KNa2VSe4 [I-42m, tetragonal] / PET-OMAD-S (machine-learned potential) / ΔE_f -0.89 eV per atom